PBEsol run on La4N2O3 in C2/m, #12 finished: hole mass (harmonic mean over directions) = 1.286 m_e, shear modulus (Hill average) = 37.20 GPa, Young's modulus (Hill average) = 98.44 GPa, Poisson's ratio (Hill average) = 0.323, longitudinal speed of sound in a polycrystal = 4.793 km/s
v2-sregTM run on Ag2AsBa2P in P-6m2, #187 (remark: doubtful: the gap is so narrow that the bands may be inverted) finished: hole mass (harmonic mean over directions) = 0.086 m_e
PBEsol+D3(BJ) run on Rb5HBr3F in Cm finished: hole mass (harmonic mean over directions) = 6.275 m_e
MS-PBEl run on CdHgMgSe4Zn in I-4, #82 finished: hole mass (harmonic mean over directions) = 0.254 m_e, energy of mixing from Mg2CdHgSe4 and Zn2CdHgSe4 in the I-42m structure = 0.844 meV/atom
BLYP run on KNaRbSb in P63mc, #186 finished: hole mass (harmonic mean over directions) = 0.679 m_e, shear modulus (Hill average) = 7.01 GPa, Young's modulus (Hill average) = 17.40 GPa, elastic constant C11 = 24.32 GPa, elastic constant C12 = 8.53 GPa
r2SCAN run on BeMg4S3Te2 in R3m, #160 finished: hole mass (harmonic mean over directions) = 0.522 m_e
PBEsol run on AlAs3Ga2 in Cmc21, #36 finished: hole mass (harmonic mean over directions) = 0.151 m_e, shear modulus (Hill average) = 40.87 GPa, Young's modulus (Hill average) = 102.7 GPa, highest zone-centre vibration of the computed cell = 364.2 cm⁻¹, Poisson's ratio (Hill average) = 0.256, Vickers hardness (empirical estimate) = 6.171 GPa
r2SCAN run on B7N4P3 in I-4m2, #119 (remark: doubtful) finished: hole mass (harmonic mean over directions) = 0.344 m_e
PBEsol run on anti-Ruddlesden-Popper OSb2Sr4 finished: hole mass (harmonic mean over directions) = 0.264 m_e, shear modulus (Hill average) = 29.88 GPa, Young's modulus (Hill average) = 73.47 GPa, elastic constant C11 = 94.71 GPa, elastic constant C12 = 21.61 GPa
r2SCAN+rVV10 run on Cl6GeRbSc in P312, #149 (remark: doubtful) finished: hole mass (harmonic mean over directions) = 7.439 m_e
r2SCAN run on Ac2CaO4 in I4/mmm, #139 (remark: doubtful) finished: hole mass (harmonic mean over directions) = 0.961 m_e
HISS+SOC run on AlAsGa3PSb2 in Pm, #6 (remark: doubtful) finished: hole mass (harmonic mean over directions) = 0.174 m_e
r2SCAN run on Be4CdHgS6 in P3m1, #156 finished: hole mass (harmonic mean over directions) = 0.757 m_e
r2SCAN run on Pb3GeSSe3 in Cm (remark: doubtful) finished: hole mass (harmonic mean over directions) = 0.192 m_e
HSE06 run on Hg4S3Se5Zn4 in P1, #1 finished: hole mass (harmonic mean over directions) = 0.262 m_e, energy of mixing from HgZnS2 and HgZnSe2 in the Pna21 structure = 2.133 meV/atom
r2SCAN+rVV10 run on LuSSeTl in P-6m2, #187 finished: hole mass (harmonic mean over directions) = 0.305 m_e
MS2 run on BaSeSrTe in R3m, #160 finished: hole mass (harmonic mean over directions) = 0.488 m_e
r2SCAN run on CsLi2RbSe4Ti in P2, #3 finished: hole mass (harmonic mean over directions) = 1.019 m_e
HSE06 run on Al4N5Sc in I-4m2, #119 (remark: doubtful) finished: hole mass (harmonic mean over directions) = 1.221 m_e
r2SCAN run on AsBr2Cd3Cl in Pm, #6 finished: hole mass (harmonic mean over directions) = 0.291 m_e, shear modulus (Hill average) = 5.69 GPa, Young's modulus (Hill average) = 15.24 GPa, Poisson's ratio (Hill average) = 0.339, longitudinal speed of sound in a polycrystal = 2.361 km/s
HISS run on K2SeSnTe in P21/m, #11 finished: hole mass (harmonic mean over directions) = 0.421 m_e
LAK run on MgBeZn2Te4 in R3m finished: hole mass (harmonic mean over directions) = 0.336 m_e
r2SCAN+D3(BJ) run on Br4LiY in C2/m, #12 (remark: doubtful) finished: hole mass (harmonic mean over directions) = 1.406 m_e
TASK run on Br5IK2Zr in I4mm, #107 (remark: doubtful) finished: hole mass (harmonic mean over directions) = 1.429 m_e